Calculated properties

Calculations on ScWMo4 (space group C2/m, no. 12) with PET-MAD-S 1.6 (machine-learned potential) (remark: without LO-TO splitting) yield a highest optical phonon frequency at Γ of 283 cm-1.